First-principles data

crystal, symmetry, functional, result
Co3Cu5, P4/mmm, HSE06, theoretical band gap 0.00 eV
ScMnC2, P4/nmm, PBEsol, volume 10.1 Å³ per atom